Calculated properties

According to DFT-r2SCAN, Ni at the Σ11 (332)[1-10] symmetric tilt grain boundary in bcc Mo (substituting for Mo 1.9 Å from the boundary plane, one solute atom per 0.93 nm²) (remark: this method missed its lab check) has an energy change on moving the solute from a substitutional site in bulk Mo to the segregation site of -1.18 eV.